First-principles data

crystal, system, theory, "d(N_ads–Mo_surf), shortest [Å]", d_C–N of the adsorbed species [Å], d(N–N) in the adsorbate [Å]
(CH3)2NNH2 on C6H6-precovered Mo(110) (1.7 C6H6/nm²), supercell area of 1.75 nm², rev-vdW-DF2, 2.30, 1.48, 1.48